DFT results

Crystal; Case; Theory; Remark; Intensity-weighted harmonic frequency ΣI_iω_i/ΣI_i [cm⁻¹]
OH-terminated α-cristobalite SiO2(101) with 4.9 single Si-OH groups per nm²; "band of the antisymmetric C-H stretch of CH3 bonded to N (the lower in wavenumber of 2 such; 6 modes per cell) at the reacting site after the step O-Mo(NMe2)3* → O-MoH(NMe2)2* + MeN=CH2 (earlier: Mo(NMe2)4 binds at O-H and loses NMe2 as HNMe2), 1.6 nm² cell"; rev-vdW-DF2; "such values missed their lab check in r2SCAN+rVV10; the product may have lower forms"; 2971